DFT results

Crystal  Symmetry  System  Theory  Bulk modulus B_0 [GPa]
FrCdAs  P-6m2, No. 187  -  PET-MAD-S 1.6 (machine-learned potential)  27
Ti2Pt2CuPdAu2  P-4m2, No. 115  1:1 superlattice  SevenNet-l3i5 (machine-learned potential)  176
cesium dichlorobromide  R-3m, No. 166  -  SevenNet-l3i5 (machine-learned potential)  9
MnAsTe2  R-3m  1 + 1 superlattice  PET-OMat-S (machine-learned potential)  51